compound & space group & case & theory & average binding energy E$_{b}$ of H inserted into the lattice voids [eV] & relative volume change on filling with hydrogen [%] & inserted H per f.u. \\
\hline
Mo2SbS2 & P21/m & element: H & r²SCAN & -0.39 & 12.4 & 1 \\